{"compound": "zinc-blende GaP", "space_group": "F-43m", "system": "interstitial Ga, charge +2, spin 1/2, about Td symmetry, nucleus: P with 4 Ga at 2.33 to 2.37 Å, 4.57 Å from the atom with the most spin, mean of 12 alike", "method": "HSE", "remark": "the isotropic part lacks core polarization", "³¹P HFC Axx (principal value of smallest magnitude) [MHz]": 8.23, "³¹P A-tensor principal component of second-largest magnitude [MHz]": 8.57, "largest-magnitude eigenvalue of A(³¹P) [MHz]": 14.8}